When CdLiRbTe2 in I-4m2 is calculated with HSE06, the theoretical lowest direct bandgap is 2.242 eV.
When BaSnAs in P21/m is calculated with r2SCAN (remark: doubtful), the density of states N(E) averaged over approximately EF ± 0.2 eV is 0.446 states/eV per atom.
When N3ScW in P2_1/m is calculated with PET-OMAD-S (machine-learned potential), the bulk modulus B is 134 GPa.
When NbCo2Cu in Fm-3m is calculated with HSE03 (remark: doubtful: a missing or small moment may come from starting with too little spin, or none), the bulk modulus B is 226 GPa.